First-principles data

Within GGA-PBE, an ordered ZnS0.5Se0.5(010) slab [Cm] (7.8 Å thick) (remark: doubtful: it includes the strain energy of another functional's geometry) is found to have a surface formation energy of 0.44 J/m².